First-principles data

At the r2SCAN+rVV10 level, Li3Al3Sb4 (space group P-42m) shows a formation energy of -0.4 eV/atom.
At the r2SCAN meta-GGA level, Gd8Y4Al17Si3O45N3 (space group P1) shows a formation energy of -3.4 eV/atom.
According to HSE06 hybrid DFT, BeCoRhO4 (space group Pnma) has a formation energy of -1.7 eV/atom.
At the vdW-DF3-opt2 level, B2S3 (space group Cm) shows a formation energy of -0.4 eV/atom. In experiments on B2S3 (phase not stated), the formation enthalpy is -252 kJ/mol (298 K).
At the r2SCAN+rVV10 level, HoErWB6 (space group P6mm) shows a formation energy of -0.6 eV/atom.
At the r2SCAN meta-GGA level, Sr3NiAs2S2 (space group Cmcm) shows a formation energy of -1.4 eV/atom.
According to r2SCAN meta-GGA, SnGe2O5 (space group Pbam) has a formation energy of -1.5 eV/atom.
At the r2SCAN meta-GGA level, Li3YB2N4 (space group P-3m1) shows a formation energy of -1.2 eV/atom.
At the r2SCAN meta-GGA level, BaGa4O7 (space group P-31c) shows a formation energy of -2.3 eV/atom.
At the GGA-PBEsol level, Ni2GaSi (space group P2_1/m) shows a formation energy of -0.5 eV/atom.
At the r2SCAN meta-GGA level, Pr2IrAg (space group P21/m) shows a formation energy of -0.5 eV/atom.
At the r2SCAN meta-GGA level, Zr6CuAu2 (space group P-62m) shows a formation energy of -0.3 eV/atom.
According to r2SCAN meta-GGA, Sr2Gd5As3Te4 (space group I4/mmm) has a formation energy of -1.7 eV/atom.
According to r2SCAN+U+rVV10, NaGdTi16Ge14O48 (space group R3) has a formation energy of -2.5 eV/atom.
At the rev-vdW-DF2 level, Bi2TeS2 (space group R3m) shows a formation energy of -0.3 eV/atom.
At the r2SCAN meta-GGA level, Ge5O(AsO4)6 (space group R-3) shows a formation energy of -1.4 eV/atom.